Crystal, Symmetry, Case, Method, Result
ZnAgGd2, #123, +2% (001) biaxial strain, SevenNet-0 (machine-learned potential), cell volume per atom 24.5 A^3/atom
Mo2Nb4Si3Ge, #71, -, r2SCAN meta-GGA, formation energy -0.53 eV atom⁻¹